Calculated properties

| Formula | Symmetry | Method | E_f [eV/atom] |
|---|---|---|---|
| Y2Au3Zn9 | #63 | r²SCAN | -0.42 |